3C-SiC, La on the C site, 1E20 defects/cm3 of charge +3, La relaxes away from the ideal site, phonon scattering by carriers not included; HSE06 (partly with r2SCAN force constants) + T-matrix and Boltzmann transport (remark: the same calculation in r2SCAN missed its lab check on dopants that give free carriers; may not be converged in the phonon mesh; from a small supercell, whose images affect the defect strongly); phonon thermal conductivity at 300 K with the defect's mass mismatch but unchanged force constants 187 W/mK